Calculated properties

With DFT (r2SCAN), we obtain for a neutral Se monovacancy (next to 3 In and 1 Sn) in SnGeIn4Se8 (space group R3m) (28-atom supercell, referenced to the pure elements) an energy of formation of 0.69 eV.